1. Pb2Cd2S3Se (space group R-3m): GGA-PBEsol (remark: doubtful) mean high-frequency relative permittivity 14.91, mean long-wavelength refractive index 3.862
2. SrMg2Ti2O7 (space group Imm2): r²SCAN mean high-frequency relative permittivity 4.571, mean long-wavelength refractive index 2.138
3. ordered In0.25Ga0.75P (space group P3m1), (10-10) biaxial strain, ε = -2.4%: r²SCAN (remark: doubtful) mean high-frequency relative permittivity 9.180, mean long-wavelength refractive index 3.030
4. BaSrAuAs (space group F-43m): GGA-PBEsol (remark: doubtful) mean high-frequency relative permittivity 23.26, mean long-wavelength refractive index 4.823
5. tetragonal calcium wolframate: r²SCAN mean high-frequency relative permittivity 3.605, mean long-wavelength refractive index 1.899, refractive index difference n_e − n_o 0.012; vs observed: electronic permittivity = 3.75 (scheelite, along c), refractive index = 1.93 (scheelite, single crystal, at 589 nm, mean of the principal indices), size of the birefringence = 0.017 (scheelite, single crystal, natural gem mineral)
6. Ca3AsF3 (space group P21/m): r²SCAN (remark: doubtful) mean high-frequency relative permittivity 3.912, mean long-wavelength refractive index 1.978
7. LiIrSe2 (space group R-3m), -3% biaxial strain in the (11-20) plane: r²SCAN (remark: doubtful) mean high-frequency relative permittivity 11.75, mean long-wavelength refractive index 3.428
8. ZnAlAsS (space group R3m), +3% (10-10) biaxial strain, out-of-plane dimension fixed: GGA-PBEsol (remark: doubtful) mean high-frequency relative permittivity 7.953, mean long-wavelength refractive index 2.820
9. K5AuI3Br (space group Cm): GGA-PBEsol mean high-frequency relative permittivity 3.080, mean long-wavelength refractive index 1.755
10. MgBi2O4 (space group C2/m): r²SCAN mean high-frequency relative permittivity 4.853, mean long-wavelength refractive index 2.203
11. Mg2Si2P3Sb (space group C2): r²SCAN (remark: doubtful) mean high-frequency relative permittivity 8.766, mean long-wavelength refractive index 2.961
12. Rb2CaMgBi2 (space group P-4m2): r2SCAN+D3(BJ) (remark: doubtful) mean high-frequency relative permittivity 7.041, mean long-wavelength refractive index 2.654